formula; symmetry; case; theory; remark; result; experimental value
α-elemental iron; -; (110) surface, thickness t = 11.8 Å; DFT-PBE; -; net spin moment 2.3 Bohr magnetons per atom; -
Zr2Ti2VN5; Imm2; (010) surface, 4.4 Å film; PET-OMat-S (machine-learned potential); -; surface energy σ 1.1 J m-2; -
ZnHgSTe; R3m, rhombohedral; -; Stillinger-Weber (force field); -; atomic volume 27 A^3/atom; -
zinc-blende GaN; F-43m; (110) surface, 7.9 Å film; PBEsol+D3(BJ); doubtful: it includes the strain energy of another functional's geometry; surface energy σ 2.5 J m-2; -
gold; -; (111) surface, thickness t = 18.8 Å; PBE+D3(BJ); doubtful: it includes the strain energy of another functional's geometry; surface energy σ 1.3 J m-2; Au (Fm-3m): mean surface energy = 1.41 J/m² (at melting point, in vacuum, zero creep)
BiNbTe4; Pmn2_1, orthorhombic; -; SCAN; -; density of electronic states g(E) within roughly 0.4 eV on either side of the Fermi level 0.423 states/eV per atom; -
fluorite-type cobalt disilicide; -; -; DFT-PBEsol; -; "density of electronic states g(E) within roughly 0.2 eV on either side of the Fermi level 0.343 states/eV per atom; Fermi-surface average of vF 7.454 10⁵ m/s"; -
PbSnSSe; R3m, rhombohedral; (11-20) surface, thickness t = 4.3 Å; DFT-PBE; -; ionization potential (IP) 4.7 eV; -
InAlS3; P6_3/mmc, hexagonal; V_Al^0, vs. pure elements, 30 atoms/cell; DFT (LDA); -; formation energy E_f 4.7 eV; -
WMo3N4; P-3m1, trigonal; N_i^0, vs. pure elements, 32 atoms/cell; DFT-PBE; -; formation energy E_f 3.0 eV; -
Pb2SeS; P4/mmm, tetragonal; -; PET-OMat-S (machine-learned potential); -; atomic volume 29 A^3/atom; -
tetragonal chromium monoboride; -; (110) surface, thickness t = 5.1 Å; MACE-MPA-0 (machine-learned potential); -; surface energy σ 3.0 J m-2; -
MgSnPb3Se3Te2; Cm, monoclinic; -; DFT-PBE; doubtful; electron band mass 0.21 m_0; -
Sb8Te4SeS7; Pm; -; PBE+D3(BJ); -; electron band mass 0.26 m_0; -
Co2NiAl3; P-3m1, trigonal; V_Ni^0, 36-atom supercell; r2SCAN+rVV10; doubtful; net spin magnetisation per cell 8.732 Bohr magnetons; -
VCoCu; I4mm, tetragonal; -; MACE-MPA-0 (machine-learned potential); -; atomic volume 12 A^3/atom; -
SnSe2O6; Pa-3, cubic; -; PBE0@PBE; -; "calculated largest energy gap near the Fermi level 5.422 eV; calculated gap between the highest occupied and lowest unoccupied levels 5.422 eV"; -
SiSSe; P3m1, trigonal; atomically thin sheet, thickness of 2 layers; r2SCAN+rVV10; doubtful; ionization potential (IP) 5.7 eV; -
GeSi8C3; P3m1, trigonal; -; revPBE+D3(BJ); -; density of electronic states g(E) within roughly 0.4 eV on either side of the Fermi level 0.203 states/eV per atom; -
V12SnGeSi2; Fm-3, cubic; -; PET-OMat-S (machine-learned potential); -; "polycrystalline transverse sound velocity 2.884 km/s; Debye temperature derived from elastic moduli 403.2 K"; -
InN; F-43m; C substituting for N, 1 in 16; DFT-PBE; -; calculated gap between the highest occupied and lowest unoccupied levels 0.000 eV; -
ZrTi3O8; Cmmm, orthorhombic; (100) surface, thickness t = 9.7 Å; DFT (LDA); -; calculated lowest direct bandgap 1.561 eV; -
In2PSb; P3m1; -; DFT-PBEsol; -; formation energy from the elements -0.1 eV per atom; -
MnP-type platinum monosilicide; -; (010) surface, thickness t = 3.6 Å; r2SCAN+rVV10; -; density of electronic states g(E) within roughly 0.2 eV on either side of the Fermi level 0.573 states/eV per atom; -